compound & symmetry & system & method & remark & result \\
\hline
orthorhombic Ag$_{5}$Zn & #47 & - & MACE-MPA-0 (machine-learned potential) & without LO-TO splitting & highest phonon wavenumber at q = 0 (without LO–TO splitting) 148 cm^-1 \\
orthorhombic Hf$_{2}$TiRh$_{3}$Ni$_{2}$B & #38 & - & HSE06 & - & calculated electronic band gap 0.00 eV \\
cubic Hf$_{3}$TaN & #221 & - & rev-vdW-DF2 & - & N(E) within ~0.2 eV of E$_{F}$ 0.573 states/eV per atom \\
Hf2TiSe4Te2 & C2/m & - & rVV10 & - & formation energy from the elements -1.02 eV atom⁻¹ \\
cubic RhAsS & #198 & - & PET-OMAD-S (machine-learned potential) & without LO-TO splitting & highest phonon wavenumber at q = 0 (without LO–TO splitting) 371 cm^-1 \\
orthorhombic GeTiO$_{4}$ & #65 & in the GeSiO$_{4}$ lattice & CAM-B3LYP & - & calculated electronic band gap 6.47 eV \\
rhombohedral Mg$_{2}$Zn$_{3}$STe$_{4}$ & #160 & - & HSE06 & - & calculated electronic band gap 1.61 eV \\
Zr2Mo3Ir & R-3m & - & HSE06 & - & volume per atom 17.5 Å3/atom \\